## Al_Zn-doped MgZnO2 (Pmc21) at 6.25% site fraction, 1.3×10²¹ Al/cm³, ordered alloy, periodic array of neutral dopants, at the undoped r2SCAN lattice, no spin-orbit coupling
TASK on r2SCAN geometries results
remark: not checked against measurements
ε_F − ε_c for the undoped host with a jellium background at matched electron concentration: 1.032 eV

## the reaction Mo(HBr)NBr3* → MoNBr3* + HBr* on Mo/N-terminated β-Mo2N(001)
harmonic transition-state theory on rev-vdW-DF2 results
remark: this method missed its lab check on barriers; the program warned about an electronic state; no saddle was found on the path
log10 of the rate constant of the forward reaction in s⁻¹ at 200 °C: 10.4
log10 of the rate constant of the forward reaction in s⁻¹ at 300 °C: 11.1
log10 of the rate constant of the forward reaction in s⁻¹ at 400 °C: 11.6
log10 k_b (s⁻¹ per site, unit coverages) at 300 °C: 9.6

## SiO2 on polar-face GaN, Si atom (bonded to 3 O at 1.57 to 1.67 Å and 1 N at 1.80 Å; 2.1 Å from the defect's centre; 1.1 Å into the amorphous SiO2 from the interface at the N face (000-1) of GaN) at an O vacancy (charge +2; 1.3 Å into the amorphous SiO2 from the interface at the N face (000-1) of GaN) in a stack
hybrid DFT (HSE06) results
remark: one small model of the interface; includes a wider rearrangement of the stack
ground-state intrinsic atomic orbital charge q_IAO of Si: 1.70 e

## amorphous ternary oxide containing indium and gallium in a mole ratio of 3 to 1, O atom (bonded to 3 In and 1 Ga at 1.97 to 2.34 Å), defect-free, quenched sample 8
DFT (r2SCAN) results
remark: such values missed their lab check; a learned potential made the glass; the sign means little, as η is near 1
¹⁷O C_Q: 2.03 MHz
EFG asymmetry parameter η: 0.98

## amorphous indium gallium zinc oxide with an atomic ratio of In:Ga:Zn = 10:1:1, O atom (bonded to 4 In; 3.48 Å from the defect) at interstitial H (charge -1; as a hydroxyl; nearest metals In at 2.6 Å, In at 2.6 Å, In at 2.7 Å, In at 2.8 Å and In at 3.1 Å)
LAK on r2SCAN geometries results
remark: such values missed their lab check; a learned potential made the glass; it may ionize in a larger cell; metals trap two of the electrons, and in HSE06 such forms are almost never as stable as charge +1
¹⁷O C_Q: 1.57 MHz

## amorphous ternary oxide containing indium and gallium in a mole ratio of 2 to 1, In atom (bonded to 6 O; 2.22 Å from the defect) at an O vacancy (charge +2; the missing O was bonded to 4 In; nearest metals In at 2.2 Å, In at 2.3 Å, In at 2.3 Å, In at 2.5 Å and In at 3.6 Å)
DFT (r2SCAN) results
remark: not checked against measurements; a learned potential made the glass; without the cell's charged background, about 0.2 eV higher per unit of positive charge; with the core hole its sign may differ
In 1s XPS binding energy shift (initial-state approximation) referenced to the mean of all In sites in the defect-free film: -0.01 eV
initial-state In 1s core-level shift (CLS) from the same atom's binding energy in the pristine structure: 0.11 eV

## missing oxygen atom with 2 added hydrogen atoms near the interface of o-Hf0.5Zr0.5O2(100) on a-SiO2, 5.9 Å into the orthorhombic Hf0.5Zr0.5O2 from interface 1
TASK results
remark: one site in one model; a broken-symmetry spin state; the same calculation in HSE06 missed its lab check
E(-1/-2) − E_v, orthorhombic Hf0.5Zr0.5O2: 5.01 eV
E(-2/-3) − E_v, orthorhombic Hf0.5Zr0.5O2: 4.95 eV

## otherwise hydrogen-covered silicon (110) face, band of the Sn-H stretch of SnH3 bonded to Si (one mode per cell) at the reacting site after the step SnH4(g) → SnH3* + H* (at two bonded surface atoms (bare Si and bare Si)), 1.3 nm² cell
DFT (PBEsol) results
remark: not checked against measurements; the product may have lower forms
infrared band strength per cell for out-of-plane polarisation: 0.0 km/mol

## gaseous GaMe3(NMe3), name: trimethyl(trimethylamine)gallium
G0W0@ωB97X-D3(BJ)//ωB97X-D3(BJ) results
binding energy of occupied level 1 counted down from the HOMO, degenerate levels counted once: 9.0 eV

## a single Nb adatom at a close-packed step of W(110)
transition-state theory on r2SCAN+rVV10 results
remark: this method missed its lab check on barriers; the slab's magnetism may be an artefact; the prefactor is assumed, and may be tenfold off
exchange rate per path for step descent at 25 °C: 2.9e-13 s⁻¹
exchange rate per path for step descent at 100 °C: 2.8e-08 s⁻¹
exchange rate per path for step descent at 250 °C: 0.013 s⁻¹
exchange rate per path for step descent at 400 °C: 19 s⁻¹

## Mn in place of Si at the coincidence heterointerface of tetragonal WSi2(110) and Si-terminated zinc-blende (3C) SiC(111), one solute atom per 0.71 nm², matched at 4:9 surface cells, rotated by 0.2°, SiC strained by -1.7% and -2.5%
RPBE results
remark: not checked against measurements; an idealized interface, with no sites tried inside the SiC
solute binding energy at the most stable site relative to a substitutional site in bulk WSi2, negative if bound: -1.03 eV

## pristine m-ZrO2(001), ordered monolayer of the alcohol C4H10O (R-OH → RO* + H*, R = butyl, H* on a surface anion), 2.48 molecules per nm², 2 per cell
BEEF-vdW on rev-vdW-DF2 geometries results
remark: not checked against measurements; the surface may rebuild to a lower form
SAM formation energy per molecule vs the unfunctionalized surface and gas-phase precursor (negative if exothermic): -1.70 eV